{"compound": "Zn4SnGeO8", "space_group": "F-43m", "method": "r2SCAN+rVV10", "mean electron effective mass [m_e]": 0.24}
{"compound": "zirconium germanate (ZrGeO4)", "space_group": "C2221", "method": "PBEsol", "mean electron effective mass [m_e]": 0.80}
{"compound": "Sr6PbO8", "space_group": "Fm-3m", "method": "r2SCAN", "mean electron effective mass [m_e]": 0.41}
{"compound": "La2YScO6", "space_group": "R3", "method": "SG4", "remark": "doubtful", "mean electron effective mass [m_e]": 0.68}
{"compound": "As4SeS3Br4", "space_group": "Cm", "method": "r2SCAN+D3(BJ)", "mean electron effective mass [m_e]": 0.44}
{"compound": "Li2BaSrAs2", "space_group": "P-3m1", "method": "r2SCAN", "mean electron effective mass [m_e]": 0.47}
{"compound": "In6GaP4As3", "space_group": "R3m", "method": "r2SCAN", "mean electron effective mass [m_e]": 0.04}
{"compound": "GaBP2", "space_group": "Pmc21", "method": "MS1", "mean electron effective mass [m_e]": 0.31}
{"compound": "CaPbCdO2Cl2", "space_group": "Cm", "method": "r2SCAN", "remark": "doubtful", "mean electron effective mass [m_e]": 0.91}
{"compound": "Ga2AlBN4", "space_group": "P-42m", "method": "LDA (VWN)", "mean electron effective mass [m_e]": 0.30}
{"compound": "MgAl2TiO6", "space_group": "R-3", "method": "PBEsol", "remark": "doubtful", "mean electron effective mass [m_e]": 3.53}
{"compound": "Ba2Ag5BiSe6", "space_group": "C2/m", "method": "PBEsol", "mean electron effective mass [m_e]": 0.44}